Compound	Space group	Case	Theory	Remark	Substitution energy E_sub [eV]
tetragonal ZnCuAgGeTe₄	No. 82	point defect Au_{Ag}, 1 in 4	optPBE-vdW	-	0.15
rock-salt YN	-	point defect Se_{N}, 1 in 27	PET-OMat-S (machine-learned potential)	-	1.27
cubic TaO	No. 221	point defect Mo_{Ta}, 1 in 12	DFT-PBEsol	-	1.22
Cu3AsS4	Pmn21	Pd substituting for As, 1 in 4	hybrid DFT (HSE06)	doubtful: it includes the strain energy of another functional's geometry	1.96
δ-Ni₂Al₃	No. 164	point defect Li_{Ni}, 1 in 12	AM05	doubtful: it includes the strain energy of another functional's geometry	1.65
D022 Pd₃Ta	-	point defect Cd_{Pd} (site 2 of 2), 1 in 27	PET-OMAD-S (machine-learned potential)	-	1.27
Ge7S2Se4Te	R3m	As substituting for Te, 1 in 4	MACE-MPA-0 (machine-learned potential)	-	0.37
tetragonal ZnNi₆Ta	No. 123	point defect Sn_{Ta}, 1 in 4	r²SCAN+rVV10	doubtful: it includes the strain energy of another functional's geometry	1.18
MgLa4Zn	P4/mmm	Ca substituting for Mg, 1 in 4	r²SCAN+D3(BJ)+SOC	-	0.61
monoclinic Cu₄Au₈Ba	No. 12	point defect Ag_{Au} (14-fold site), 1 in 16	hybrid DFT (HSE06)	-	0.04
monoclinic HgCd₂Te₃	No. 9	point defect Pb_{Hg}, 1 in 6	DFT-PBEsol	-	0.28
tetragonal SrHfO3	I4/mcm	Y substituting for Hf, 1 in 6	DFT-PBEsol	doubtful: the cell's symmetry or starting geometry may have kept it from a lower structure	3.32